DFT results

Task: estimate the PBEsol result for TaSbSe₅ (I4mm).
Answer: density of electronic states g(E) within roughly 0.2 eV on either side of the Fermi level 0.455 states/eV per atom

Q: What does LDA give for Sn₂NCl (R-3m)?
A: The density of electronic states g(E) within roughly 0.2 eV on either side of the Fermi level is 0.231 states/eV per atom, the mean magnitude of the group velocity on the Fermi surface is 6.216 10⁵ m/s, the polycrystalline shear modulus in the Voigt-Reuss-Hill approximation is 20.74 GPa, the Young's modulus (Voigt–Reuss–Hill average) is 56.42 GPa, the elastic stiffness constant C11 is 85.86 GPa and the elastic stiffness constant C12 is 36.82 GPa.

Task: estimate the AM05 result for PdSe₂ (P6₃/mmc) (at 3 GPa).
Answer: density of electronic states g(E) within roughly 0.2 eV on either side of the Fermi level 0.562 states/eV per atom

Task: estimate the PBEsol result for HfTa₂C₃ (P-3m1) (-1% [1-100] uniaxial strain).
Answer: density of electronic states g(E) within roughly 0.2 eV on either side of the Fermi level 0.276 states/eV per atom, energy difference ΔE with respect to the unstrained lattice 1.801 meV atom⁻¹ and uniaxial stress σ (positive in tension) -5.041 GPa